Computed values

crystal & system & method & remark & core-level F 1s binding energy (from the valence band maximum of monoclinic HfO2, calibrated to one measured line) [eV] \\
\hline
monoclinic HfO2(001) on amorphous SiO2 & added F atom (bonded to 2 Hf at 2.06 to 2.08 Å with an angle of 149°; 0.8 Å into the monoclinic HfO2 from the interface) at an O vacancy with added 2 F (charge -2; 0.2 Å into the amorphous SiO2 from the interface) in a stack & HSE06 ΔSCF & atoms' shifts narrowly missed their lab check; one small model of the interface; atoms move off their sites & 681.64 \\